Simulation summary

NbTeSe [R3m, rhombohedral]; r²SCAN+rVV10; μ_Nb: 0.51 μ_B
CuMn3(PO4)4 [Pm, monoclinic]; r²SCAN+U; μ_Cu: -0.90 μ_B
CrSb3S8 [R-3m, rhombohedral]; r²SCAN+rVV10; μ_Cr: 2.47 μ_B
GaCrSnO6 [P4_2nm, tetragonal]; r²SCAN+U; μ_Cr: 1.15 μ_B
Ba2TiNbO6 [Fm-3m, cubic]; r²SCAN+U; μ_Ti: 0.24 μ_B; μ_Nb: 0.12 μ_B
ordered Ba0.5Sr1.5Cu [C2/m, monoclinic]; r²SCAN+rVV10; μ_Ba: 0.04 μ_B
MnSn2F6 [P-3m1, trigonal]; r²SCAN+U+rVV10; μ_Mn: 4.28 μ_B
CePuCl5 [P2_1/m, monoclinic]; r²SCAN+rVV10; μ_Ce: 1.17 μ_B; μ_Pu: 5.14 μ_B